Calculated properties

HSE06+D3 predicts that a free-standing 2D crystal of ordered Hf$_{0.8}$Zr$_{0.2}$S$_{2}$ (C2/m) (1 monolayer) has an average nearest-neighbor distance of 2.536 Å, a thickness excluding van der Waals radii of 2.884 Å, a unit cell dimension a of 3.630 Å and a lattice parameter b of 31.44 Å.